Q: What does optB88-vdW//rev-vdW-DF2 give for breakdown of Mo(CO)₂(NO) already adsorbed on molybdenum (321) into Mo(CO)(NO)* and CO* (remark: this method puts whole depositions too far uphill)?
A: The reaction energy with each species adsorbed separately is -0.12 eV.

Task: estimate the PBE0-D3(BJ)//ωB97X-D3(BJ) result for the gas-phase dissociative electron attachment e⁻ + ZnCl2(thf) → ZnCl2⁻ + THF (thf: tetrahydrofuran) (remark: not checked against measurements).
Answer: 0 K thermochemical limit for the reaction -0.38 eV

Task: estimate the CCSD(T)//ωB97X-D3(BJ) result for the gas-phase dissociative ionization e⁻ + SeMe(CF3) → SeMe⁺ + CF3 + 2 e⁻ (remark: not checked against measurements).
Answer: 0 K thermochemical limit for the reaction 11.63 eV

Q: What does r2SCAN+rVV10 give for a shorted capacitor of polar (Pca21) HfO2 (001) between Au(111) electrodes (8 cation planes thick, fcc Au strained to fit the film, abrupt single-domain model, polarization counted from cubic fluorite) (remark: the same calculation in HSE06 missed its lab check; an electrode reconstructed)?
A: The Schottky barrier for electrons Φ_Bn (P away from the contact) is 3.14 eV, the n-type Schottky barrier with polarisation pointing towards the interface is 3.16 eV, the hole SBH at the interface on the tail side of the polarization vector is 1.88 eV and the hole barrier height for polarization directed toward the interface is 1.86 eV.